DFT results

We ran r2SCAN on a Ga atom (bonded to 5 O; to 4 O without the defect; 3.30 Å from the defect) at an O vacancy holding one H (charge -1; as H on metal; the missing O was bonded to 3 Ga; nearest metals Ga at 1.8 Å, Ga at 1.9 Å, Ga at 2.2 Å, Ga at 3.3 Å and Ga at 3.9 Å) in amorphous InGaO_x (In/Ga = 1/5) (remark: such values missed their lab check; a learned potential made the glass; metals trap two of the electrons, and in HSE06 such forms are almost never as stable as charge +1) and found that its NQCC C_Q for Ga-71 is -27.3 MHz and its quadrupolar asymmetry is 0.66.
We ran LAK on r2SCAN geometries on a Ga atom (bonded to 4 O; 2.70 Å from the defect) at an O vacancy holding one H (charge -1; as H on metal; the missing O was bonded to 2 In and 1 Ga; nearest metals In at 1.6 Å, In at 2.0 Å, In at 2.9 Å, In at 3.5 Å and Ga at 3.5 Å) in reduced-density amorphous InGaZnO4 (ρ = 5.24 g cm⁻³) (remark: such values missed their lab check; a learned potential made the glass; metals trap two of the electrons, and in HSE06 such forms are almost never as stable as charge +1) and found that its NQCC C_Q for Ga-71 is 8.9 MHz.
When a Ga atom (bonded to 4 O; 3.29 Å from the defect) at an O vacancy holding two H (charge 0; as two H on metals; the missing O was bonded to 3 Ga; nearest metals Ga at 1.6 Å, Ga at 2.0 Å, Ga at 2.1 Å, Ga at 3.5 Å and Ga at 3.5 Å) in amorphous GaZnO_x (Ga/Zn = 5/1) is calculated with LAK on r2SCAN geometries (remark: such values missed their lab check; a learned potential made the glass), the NQCC C_Q for Ga-71 is 23.5 MHz.
When a Ga atom (bonded to 4 O; 2.37 Å from the defect) at interstitial H (charge -1; as a hydroxyl; nearest metals Ga at 2.4 Å, In at 2.7 Å, In at 2.8 Å, Zn at 3.0 Å and In at 3.0 Å) in amorphous In-Ga-Zn oxide (In:Ga:Zn = 1:1:2) is calculated with r2SCAN (remark: such values missed their lab check; a learned potential made the glass; it may ionize in a larger cell; metals trap two of the electrons, and in HSE06 such forms are almost never as stable as charge +1; includes a lasting rearrangement of the glass), the NQCC C_Q for Ga-71 is -17.1 MHz and the quadrupolar asymmetry is 0.46.
We ran LAK on r2SCAN geometries on a Ga atom (bonded to 4 O; 3.76 Å from the defect) at an O vacancy holding one H (charge +1; as H on metal; the missing O was bonded to 2 In, 1 Ga and 1 Zn; nearest metals In at 1.8 Å, Zn at 2.2 Å, Ga at 2.2 Å, In at 2.5 Å and Zn at 3.4 Å) in amorphous oxide with a metal composition of In:Ga:Zn = 1:3:6 (remark: such values missed their lab check; a learned potential made the glass; includes a lasting rearrangement of the glass) and found that its NQCC C_Q for Ga-71 is 18.5 MHz.
When a Ga atom (bonded to 4 O; to 5 O without the defect; 2.11 Å from the defect) at an O vacancy (charge +2; the missing O was bonded to 4 Ga; nearest metals Ga at 2.1 Å, Ga at 2.1 Å, Ga at 2.1 Å, Ga at 2.2 Å and Ga at 3.3 Å) in amorphous InGaO_x (In/Ga = 1/2) is calculated with r2SCAN (remark: such values missed their lab check; a learned potential made the glass), the NQCC C_Q for Ga-71 is 18.1 MHz and the quadrupolar asymmetry is 0.73.
We ran HSE06 on r2SCAN geometries on a Ga atom (bonded to 5 O; 3.67 Å from the defect) at an O vacancy (charge 0; the missing O was bonded to 2 Ga; nearest metals Ga at 1.3 Å, Ga at 1.6 Å, Ga at 3.0 Å, Ga at 3.5 Å and Ga at 3.7 Å) in amorphous form of Ga2O3 (remark: such values missed their lab check; a learned potential made the glass; includes a lasting rearrangement of the glass) and found that its NQCC C_Q for Ga-71 is 19.0 MHz.
We ran LAK on r2SCAN geometries on a Ga atom (bonded to 4 O; 3.65 Å from the defect) at interstitial H (charge -1; as a hydroxyl; nearest metals In at 2.8 Å, In at 2.8 Å, In at 2.9 Å, In at 3.0 Å and In at 3.1 Å) in amorphous oxide with a metal composition of In:Ga:Zn = 2:1:1 (remark: such values missed their lab check; a learned potential made the glass; it may ionize in a larger cell; metals trap two of the electrons, and in HSE06 such forms are almost never as stable as charge +1; includes a lasting rearrangement of the glass) and found that its NQCC C_Q for Ga-71 is -12.0 MHz.
When a Ga atom (bonded to 4 O; 3.83 Å from the defect) at interstitial H (charge -1; as H on metal; nearest metals In at 1.9 Å, In at 2.3 Å, In at 2.7 Å, In at 3.2 Å and Ga at 3.4 Å) in amorphous InGaO_x (In/Ga = 1/1) is calculated with r2SCAN (remark: such values missed their lab check; a learned potential made the glass; usually not the lowest form at this charge), the NQCC C_Q for Ga-71 is 13.6 MHz and the quadrupolar asymmetry is 0.79.
When a Ga atom (bonded to 4 O; 3.63 Å from the defect) at an O vacancy (charge 0; the missing O was bonded to 1 In and 2 Ga; nearest metals Ga at 1.3 Å, Ga at 1.6 Å, In at 2.2 Å, In at 3.4 Å and Ga at 3.4 Å) in amorphous oxide with a metal composition of In:Ga:Zn = 1:4:1 is calculated with LAK on r2SCAN geometries (remark: such values missed their lab check; a learned potential made the glass), the NQCC C_Q for Ga-71 is 13.4 MHz.
When a Ga atom (bonded to 4 O; 2.31 Å from the defect) at an O vacancy (charge +2; the missing O was bonded to 1 Ga and 3 Zn; nearest metals Zn at 1.8 Å, Zn at 2.3 Å, Zn at 2.3 Å, Ga at 2.3 Å and Ga at 3.2 Å) in amorphous oxide with a metal composition of In:Ga:Zn = 1:1:4 is calculated with r2SCAN (remark: such values missed their lab check; a learned potential made the glass; includes a lasting rearrangement of the glass), the NQCC C_Q for Ga-71 is 26.7 MHz and the quadrupolar asymmetry is 0.59.
We ran HSE06 on r2SCAN geometries on a Ga atom (bonded to 4 O; 1.90 Å from the defect) at an O vacancy (charge 0; the missing O was bonded to 1 In and 2 Ga; nearest metals Ga at 1.6 Å, Ga at 1.9 Å, In at 2.0 Å, Ga at 3.2 Å and In at 3.2 Å) in amorphous InGaO_x (In/Ga = 3/1) (remark: such values missed their lab check; a learned potential made the glass) and found that its NQCC C_Q for Ga-71 is -29.3 MHz.
When a Ga atom (bonded to 4 O at 1.79 to 1.89 Å) in amorphous In-Ga-Zn oxide (In:Ga:Zn = 1:3:2) (defect-free, quenched sample 2) is calculated with r2SCAN with semicore states (remark: such values missed their lab check; a learned potential made the glass), the NQCC C_Q for Ga-71 is -18.9 MHz.
When a Ga atom (bonded to 4 O; to 5 O without the defect; 2.18 Å from the defect) at an O vacancy holding two H (charge +2; as one H on metal and a hydroxyl; the missing O was bonded to 1 In, 1 Ga and 2 Zn; nearest metals Zn at 1.8 Å, Zn at 2.0 Å, Ga at 2.2 Å, In at 2.9 Å and Zn at 3.3 Å) in amorphous In-Ga-Zn oxide (In:Ga:Zn = 2:1:2) is calculated with LAK on r2SCAN geometries (remark: such values missed their lab check; a learned potential made the glass), the NQCC C_Q for Ga-71 is 45.6 MHz.